Calculated properties

| crystal | space group | system | functional | remark | activation energy for vacancy-mediated diffusion at equilibrium, referenced to the most stable site [eV] |
|---|---|---|---|---|---|
| Ag | Fm3̄m | Be dissolved | RPBE on r²SCAN geometries | the same calculation in r2SCAN missed its lab check on differences between solutes | 0.87 |